{"compound": "SiH3SiH2* → SiH3* + SiH2* on Si-terminated IrSi(011) (b < a < c)", "method": "rev-vdW-DF2", "remark": "this method missed its lab check; an adsorbate has partly split; further bonds break past the saddle", "activation barrier relative to the adsorbed reactant [eV]": 0.67}
{"compound": "CH2C(O)CC(C)O(ads) → CHC(O)CC(C)O(ads) + H(ads) on the Mo(321) surface", "method": "optB88-vdW//rev-vdW-DF2", "remark": "the same calculation in rev-vdW-DF2 missed its lab check", "activation barrier relative to the adsorbed reactant [eV]": 0.44}
{"compound": "BHF2(ads) → BHF(ads) + F(ads) on the Ru(0001) surface", "method": "optB88-vdW//rev-vdW-DF2", "remark": "the same calculation in rev-vdW-DF2 missed its lab check; a reactant or product has no intact minimum", "activation barrier relative to the adsorbed reactant [eV]": 0.70, "apparent activation barrier, referenced to the gas-phase reactant [eV]": -0.21}
{"compound": "the reaction Ti(N(CH3)2)2NCl* → Ti(N(CH3)2)2N* + Cl* on N/Ti-terminated TiN(100)", "method": "rev-vdW-DF2", "remark": "this method missed its lab check", "activation barrier relative to the adsorbed reactant [eV]": 0.86}
{"compound": "surface reaction TaF(ads) → Ta(ads) + F(ads) on Al-terminated Al3Ta(110)", "method": "r²SCAN+rVV10//rev-vdW-DF2", "remark": "the same calculation in rev-vdW-DF2 missed its lab check", "activation barrier relative to the adsorbed reactant [eV]": 1.20}
{"compound": "CH3C(N)NC(CH2)CHO(ads) → CH3C(N)NC(CH2)CO(ads) + H(ads) on the Cu(111) surface", "method": "r²SCAN+rVV10//rev-vdW-DF2", "remark": "the same calculation in rev-vdW-DF2 missed its lab check", "activation barrier relative to the adsorbed reactant [eV]": 1.04}
{"compound": "Al(CH3CH(CH2)CH3)(acac)_ads → Al(CH3CH(CH2)CH3)_ads + acac_ads on a CoAl(110) slab with a mixed Al/Co surface layer", "system": "acac: acetylacetonate", "method": "RPBE//rev-vdW-DF2", "remark": "the program warned about an electronic state; the saddle has no imaginary mode on a rigid slab; DFT didn't follow the whole path", "activation barrier relative to the adsorbed reactant [eV]": 0.85}
{"compound": "HCHO(ads) → CH2(ads) + O(ads) on the Rh(111) surface", "method": "RPBE//rev-vdW-DF2", "activation barrier relative to the adsorbed reactant [eV]": 1.13, "apparent activation barrier, referenced to the gas-phase reactant [eV]": 0.78}
{"compound": "elementary reaction (CH3)3CN* → CH3C(CH2)(CH3)N* + H* on Si-terminated MoSi2(112) (tetragonal phase) at a preadsorbed Si coverage of 16.9 nm⁻²", "system": "supercell area of 1.24 nm²", "method": "RPBE//rev-vdW-DF2", "remark": "the surface itself rearranges; the layer rearranges into a lower form than its reference; the layer has a lower arrangement that the search missed; counts from the reactant's rearranged layer", "activation barrier relative to the adsorbed reactant [eV]": 2.33, "ETS − E(separately adsorbed products) [eV]": 2.77}
{"compound": "SiI3OCH(CH3)2* decomposition to SiI2OCH(CH3)2* + I* on the Si termination of C49-TiSi2(021) in the a < c < b cell setting", "method": "rev-vdW-DF2", "remark": "this method missed its lab check", "activation barrier relative to the adsorbed reactant [eV]": 0.01, "apparent activation barrier, referenced to the gas-phase reactant [eV]": -0.79}
{"compound": "Cl transfer to the surface (SiH2Cl2* → SiH2Cl* + Cl*) on the Si-terminated NbSi2(10-12) slab with a preadsorbed I layer of 5.2 atoms nm⁻²", "system": "supercell area of 1.53 nm²", "method": "rev-vdW-DF2", "remark": "this method missed its lab check on clean surfaces' barriers; the surface itself rearranges", "activation barrier relative to the adsorbed reactant [eV]": 1.13, "ETS − E(separately adsorbed products) [eV]": 1.71, "apparent activation barrier, referenced to the gas-phase reactant [eV]": 0.61}
{"compound": "*Mo(NH2)(CO)2 → *Mo(CO)2 + *NH2 on β-Mo2N(001) (Mo/N-terminated)", "method": "r²SCAN+rVV10//rev-vdW-DF2", "remark": "the same calculation in rev-vdW-DF2 missed its lab check; the surface itself rearranges", "activation barrier relative to the adsorbed reactant [eV]": 1.50}
{"compound": "splitting of CHCCHCHC* into CCHCHC* and CH* on Al-terminated γ-TiAl(110)", "method": "optB88-vdW//rev-vdW-DF2", "remark": "the same calculation in rev-vdW-DF2 missed its lab check", "activation barrier relative to the adsorbed reactant [eV]": 0.46}
{"compound": "reaction Hf(N(CH3)2)2(NH3)* → Hf(N(CH3)2)2(NH2)* + H* on Hf/N-terminated HfN(100)", "method": "r²SCAN+rVV10//rev-vdW-DF2", "remark": "the same calculation in rev-vdW-DF2 missed its lab check; the program warned about an electronic state; the barrier may be too low, as DFT didn't follow the whole path", "activation barrier relative to the adsorbed reactant [eV]": 0.49}
{"compound": "the reaction Ni(iPr-dad)* → Ni(CH3CH(CH2)NCHCHNCH(CH3)CH3)* + H* on Ni-terminated δ-Ni2Si(100) (axes b < a < c)", "system": "iPr-dad: 1,4-diisopropyl-1,4-diazabutadiene", "method": "r²SCAN+rVV10//rev-vdW-DF2", "remark": "the same calculation in rev-vdW-DF2 missed its lab check", "activation barrier relative to the adsorbed reactant [eV]": 1.15}
{"compound": "the reaction CH4* → CH3* + H* on Al-terminated θ-CuAl2(001) precovered with 8.2 CH3 per nm²", "system": "1.46 nm² cell", "method": "optB88-vdW//rev-vdW-DF2", "remark": "the same calculation in rev-vdW-DF2 missed its lab check on clean surfaces' barriers; the surface itself rearranges", "activation barrier relative to the adsorbed reactant [eV]": 2.64, "apparent activation barrier, referenced to the gas-phase reactant [eV]": 2.46, "transition-state energy relative to that on the clean surface, both referenced to the gas phase [eV]": 1.13}
{"compound": "CH3NH2(ads) → CH2NH2(ads) + H(ads) on the Co(0001) surface", "method": "optB88-vdW//rev-vdW-DF2", "remark": "the same calculation in rev-vdW-DF2 missed its lab check", "activation barrier relative to the adsorbed reactant [eV]": 1.03, "apparent activation barrier, referenced to the gas-phase reactant [eV]": -0.06}
{"compound": "CH4* → CH3* + H* on the Ni/Si-terminated NiSi(010) surface (lattice parameters b < a < c)", "method": "RPBE//rev-vdW-DF2", "activation barrier relative to the adsorbed reactant [eV]": 1.52, "apparent activation barrier, referenced to the gas-phase reactant [eV]": 1.59}
{"compound": "loss of one H atom from adsorbed SiHCl3 to the surface, forming SiCl3* and H*, on Si-terminated Mo3Si(110)", "method": "optB88-vdW//rev-vdW-DF2", "remark": "the same calculation in rev-vdW-DF2 missed its lab check; the saddle is mainly another motion than the bond's breaking", "activation barrier relative to the adsorbed reactant [eV]": 0.02, "apparent activation barrier, referenced to the gas-phase reactant [eV]": -0.54}
{"compound": "reaction Ir(cyclo[CCH2CH2CHCHCH2CH2CH])(Cp)* → Ir(Cp)* + cyclo[CCH2CH2CHCHCH2CH2CH]* on Ir(211)", "method": "r²SCAN+rVV10//rev-vdW-DF2", "remark": "the same calculation in rev-vdW-DF2 missed its lab check; the barrier may be far too high, as the path may not begin at the reactant's lowest pose", "activation barrier relative to the adsorbed reactant [eV]": 0.99}
{"compound": "SiCl2F(ads) → SiCl2(ads) + F(ads) on Si-terminated PtSi(011) (axes b < a < c)", "method": "r²SCAN+rVV10//rev-vdW-DF2", "remark": "the same calculation in rev-vdW-DF2 missed its lab check", "activation barrier relative to the adsorbed reactant [eV]": 0.75}
{"compound": "the reaction CH2OH* → CH2* + OH* on Al/Sc-terminated Al3Sc(111)", "method": "optB88-vdW//rev-vdW-DF2", "remark": "the same calculation in rev-vdW-DF2 missed its lab check", "activation barrier relative to the adsorbed reactant [eV]": 0.51}
{"compound": "scission of surface-bound CH3C(CH)CH into surface-bound CH3CCH and CH on the Al/Rh termination of RhAl(110)", "method": "RPBE//rev-vdW-DF2", "remark": "the saddle has no imaginary mode on a rigid slab; the barrier may be too low, as DFT didn't follow the whole path", "activation barrier relative to the adsorbed reactant [eV]": 1.33}
{"compound": "reaction N2H4* → 2 NH2* on N-terminated ε-TaN(10-11)", "method": "rev-vdW-DF2", "remark": "this method missed its lab check", "activation barrier relative to the adsorbed reactant [eV]": 0.27, "apparent activation barrier, referenced to the gas-phase reactant [eV]": -1.76}